Computed values

Q: What does r²SCAN+U give for Mg2MnO3 (Immm, orthorhombic)?
A: The magnetization M is 0.0 μ_B/atom.